Calculated properties

At the DD-PBE0 on HSE06 geometries level, Zr incorporated on the In sublattice complexed with a F interstitial defect (Zr_In–F_i) in bixbyite indium(III) oxide (Ia-3) (charge +1, spin 1/2, on the In site with 6 O at a mean 2.19 Å, about C1 symmetry, nucleus: In with 6 O at 2.09 to 2.23 Å, 2.13 Å from the atom with the most spin) (remark: a lower, rearranged state exists) shows a quadrupole coupling eQVzz/h of ¹¹⁵In of 138 MHz and a net spin on the atom (in its Voronoi cell) of -0.005 electrons.

According to DD-PBE0 on HSE06 geometries, In incorporated on the Sn sublattice complexed with In incorporated on the Sn sublattice (InSn–InSn) in rutile stannic oxide (charge 0, spin 1, about Cs symmetry, nucleus: In with 6 O at 2.07 to 2.23 Å, part of the defect, 2.23 Å from the atom with the most spin) has a quadrupole coupling eQVzz/h of ¹¹⁵In of -121 MHz and a net spin on the atom (in its Voronoi cell) of -0.004 electrons.